First-principles data

DFT-r2SCAN run on an extra F atom in amorphous W4N, in one cell, at the most stable site, with nearby atoms W 2.08, W 2.10, W 2.24 Å away (remark: a most stable site has a host atom moved to another place, and a lower one may have been missed; a learned potential made the glass) finished: vibrational frequency of F in the fixed host (lowest of three modes) = 184 cm⁻¹, vibrational frequency of F in the fixed host (middle of three modes) = 389 cm⁻¹, vibrational frequency of F in the fixed host (highest of three modes) = 473 cm⁻¹